formula  space group  theory  electronic density of states near the Fermi level (within about 0.4 eV) [states/eV per atom]
HfTa3Rh4  Cm  optB88-vdW  0.763